At the PBE level, Hg3ZnCdSeTe4 (Cm) (+1.6% biaxial strain in the (010) plane) shows a strain energy per atom of 3.370 meV atom⁻¹ and an average in-plane stress (tensile positive) of 1.027 GPa. At the MACE-MPA-0 (machine-learned potential) level, CsH2AsO4 (P21/m) (-0.5% uniaxial strain along [100]) shows a strain energy per atom of 0.079 meV atom⁻¹ and a uniaxial stress (tension positive) of -0.301 GPa. According to PET-OMat-S+D3(BJ) (machine-learned potential), tungsten(IV) sulfide (WS2) (P63/mmc) (+3.6% biaxial strain in the (0001) plane) has a strain energy per atom of 36.89 meV atom⁻¹ and an average in-plane stress (tensile positive) of 8.943 GPa. According to PET-OMat-S (machine-learned potential), BaFeCoAs2 (I-4m2) (-1% biaxial strain in the (001) plane) has a strain energy per atom of 0.768 meV atom⁻¹ and an average in-plane stress (tensile positive) of -0.605 GPa. According to EAM (force field), Fe6CoPt (P4/mmm) (-2.4% uniaxial strain along [110]) has a strain energy per atom of 2.686 meV atom⁻¹ and a uniaxial stress (tension positive) of -3.030 GPa. At the PBEsol level, CaCdGeP2 (P63mc) (-1% uniaxial strain along [11-20]) shows a strain energy per atom of 0.313 meV atom⁻¹ and a uniaxial stress (tension positive) of -0.531 GPa. According to PET-MAD-S 1.6 (machine-learned potential), β-gallium sesquiselenide (Cc) (-1% biaxial strain in the (100) plane) has a strain energy per atom of 1.365 meV atom⁻¹ and an average in-plane stress (tensile positive) of -0.891 GPa. At the MACE-MPA-0 (machine-learned potential) level, TaNb2C3 (Immm) (-3.6% biaxial strain in the (100) plane, other dimensions held) shows a strain energy per atom of 83.67 meV atom⁻¹ and an average in-plane stress (tensile positive) of -35.32 GPa. At the PET-OMat-S (machine-learned potential) level, Ni4GeSi3 (R3) (+1.5% biaxial strain in the (10-10) plane) shows a strain energy per atom of 3.390 meV atom⁻¹ and an average in-plane stress (tensile positive) of 2.988 GPa. At the PBEsol level, rubidium chloride (RbCl) (Pm-3m) (+2.4% uniaxial strain along [110]) shows a strain energy per atom of 1.143 meV atom⁻¹ and a uniaxial stress (tension positive) of 0.560 GPa. At the PET-OMat-S (machine-learned potential) level, MnCo7 (P4/mmm) (+2.4% biaxial strain in the (001) plane, other dimensions held) shows a strain energy per atom of 12.36 meV atom⁻¹ and an average in-plane stress (tensile positive) of 7.466 GPa. According to PET-OMat-S (machine-learned potential), a 2D sheet of molybdenum(IV) telluride (MoTe2) (-1.2% biaxial strain in its plane) has a strain energy per atom of 3.457 meV atom⁻¹ and an average in-plane stress σ_2D (+ tensile, − compressive) of -1.288 N/m. According to SevenNet-l3i5+D3(BJ) (machine-learned potential), Cd3In2SnO8 (Cm) (-0.8% biaxial strain in the (010) plane) has a strain energy per atom of 0.800 meV atom⁻¹ and an average in-plane stress (tensile positive) of -1.104 GPa. At the SevenNet-0 (machine-learned potential) level, Zn4S3Te (Cm) (-2% biaxial strain in the (001) plane) shows a strain energy per atom of 4.778 meV atom⁻¹ and an average in-plane stress (tensile positive) of -1.720 GPa. At the SevenNet-0 (machine-learned potential) level, PdAgCu2 (P4/mmm) (+0.75% biaxial strain in the (001) plane) shows a strain energy per atom of 0.297 meV atom⁻¹ and an average in-plane stress (tensile positive) of 0.433 GPa. According to EAM (force field), Al3Ni2 (R-3m) (-1% uniaxial strain along [0001]) has a strain energy per atom of 0.774 meV atom⁻¹ and a uniaxial stress (tension positive) of -1.856 GPa. According to PET-MAD-S 1.6 (machine-learned potential), ZrNbN2 (P3m1) (+2.25% shear strain between [11-20] and [1-100]) has a strain energy per atom of 1.886 meV atom⁻¹ and a stress in shear of 2.369 GPa. According to GFN1-xTB (tight binding), Ga6AlN7 (C2/m) (+1% biaxial strain in the (100) plane) (remark: doubtful: it relaxed to a cell whose proportions differ from the given one's by over 8%) has a strain energy per atom of 1.348 meV atom⁻¹ and an average in-plane stress (tensile positive) of 1.862 GPa. At the MACE-MPA-0 (machine-learned potential) level, HfWN2 (P-6m2) (+2.25% shear strain between [0001] and [11-20]) shows a strain energy per atom of 1.393 meV atom⁻¹ and a stress in shear of 1.835 GPa. According to PBE+D3(BJ), 3R-gallium monoselenide (-1% biaxial strain in the (0001) plane) has a strain energy per atom of 1.956 meV atom⁻¹ and an average in-plane stress (tensile positive) of -1.155 GPa. According to SevenNet-l3i5+D3(BJ) (machine-learned potential), zinc-blende aluminium antimonide (-4.5% biaxial strain in the (001) plane) has a strain energy per atom of 18.64 meV atom⁻¹ and an average in-plane stress (tensile positive) of -2.347 GPa. At the SevenNet-l3i5 (machine-learned potential) level, awaruite (Ni3Fe) (+2% biaxial strain in the (001) plane) shows a strain energy per atom of 5.774 meV atom⁻¹ and an average in-plane stress (tensile positive) of 3.991 GPa. According to MACE-MPA-0 (machine-learned potential), scandium orthotantalate (ScTaO4) (Cmmm) (-3% biaxial strain in the (100) plane) has a strain energy per atom of 33.60 meV atom⁻¹ and an average in-plane stress (tensile positive) of -15.82 GPa. According to MACE-MPA-0 (machine-learned potential), Ti3PtSi4 (Pm) (-1.5% uniaxial strain along [001]) has a strain energy per atom of 0.668 meV atom⁻¹ and a uniaxial stress (tension positive) of -0.983 GPa. According to EAM (force field), Fe3Pt2Ni3 (Pmmm) (+0.5% biaxial strain in the (010) plane) has a strain energy per atom of 0.216 meV atom⁻¹ and an average in-plane stress (tensile positive) of 0.579 GPa. According to GFN1-xTB (tight binding), In5P4Sb (R3m) (-1% biaxial strain in the (11-20) plane) has a strain energy per atom of 0.099 meV atom⁻¹ and an average in-plane stress (tensile positive) of -0.499 GPa. According to PBEsol, Hf2ZrGeSi2N8 (C2) (+1% uniaxial strain along [010]) has a strain energy per atom of 0.624 meV atom⁻¹ and a uniaxial stress (tension positive) of 1.755 GPa. According to PBE, a 2D sheet of ZrTiP2Cl2 (+1% biaxial strain in its plane) has a strain energy per atom of 2.136 meV atom⁻¹ and an average in-plane stress σ_2D (+ tensile, − compressive) of 1.118 N/m. According to PET-OMAD-S (machine-learned potential), YSc4In2N7 (R3m) (-3% biaxial strain in the (11-20) plane) has a strain energy per atom of 28.45 meV atom⁻¹ and an average in-plane stress (tensile positive) of -13.18 GPa. According to PET-OMat-S (machine-learned potential), Cu12Sn3Sb (Pmm2) (+0.75% biaxial strain in the (001) plane) has a strain energy per atom of 0.540 meV atom⁻¹ and an average in-plane stress (tensile positive) of 0.774 GPa. According to PET-MAD-S 1.6 (machine-learned potential), MgZnO2 (C2/m) (+3% biaxial strain in the (001) plane, other dimensions held) has a strain energy per atom of 19.77 meV atom⁻¹ and an average in-plane stress (tensile positive) of 10.28 GPa. According to PET-OMAD-S+D3(BJ) (machine-learned potential), Sb2Se2Te (R-3m) (+2% biaxial strain in the (0001) plane) has a strain energy per atom of 3.835 meV atom⁻¹ and an average in-plane stress (tensile positive) of 1.092 GPa.